r2SCAN predicts that Cs3NiS3 in P63/m has a calculated least direct gap of 0.49 eV. r2SCAN gives LuWOs2 in No. 221 an energy of formation of 0.0 eV/atom. r2SCAN gives V4GaC3 in No. 194 a bulk modulus of 237 GPa. r2SCAN predicts that WMo3O12 in No. 6 has a net moment of 0.0 μB/atom. r²SCAN+U predicts that Li7Mn3O3F7 in P4/mmm has a volume of 9 Å³/atom. r2SCAN gives TlTaS3 in No. 33 a net moment of 0.0 μB/atom. r2SCAN gives PuFe2Si2 in No. 12 a largest atomic moment of 4.78 μB, a magnetisation of 0.00 T, a size of the spin polarisation at Fermi level of 0.0 % and a lead of parallel spins over the best other order of -8 meV per magnetic atom. HSE06 gives ScO(OH) in No. 31 a net moment of 0.0 μB/atom. r2SCAN gives Cs3CuCoO4 in No. 2 a largest atomic moment of 2.88 μB, a magnetisation of 0.00 T and a lead of parallel spins over the best other order of -22 meV per magnetic atom. r²SCAN+rVV10 predicts that Ca(HSO4)2·H2O in No. 15 has a density of 2.21 g/cm³ and a cohesive energy of 4.34 eV/atom. r²SCAN+rVV10 predicts that Zr2Se3Br in P-3m1 has a density of 5.43 g/cm³, an energy above competing phases of 55 meV/atom, a cohesive energy of 5.12 eV/atom and a states at Fermi level of 0.43 per eV per atom. PBE gives CsInSn2S6 in No. 162 a volume of 32 Å³/atom.